Calculated properties

α-quartz SiO2 [P3221], C on Si's site next to P on Si's site, charge 0, spin 1/2, about C1 symmetry, nucleus: O with 1 C at 1.37 Å and 1 Si at 1.63 Å, 1.37 Å from the atom with the most spin | hybrid DFT (HSE06) (remark: this charge is never the stable one) | net p spin on the atom (in its PAW sphere): 0.068 electrons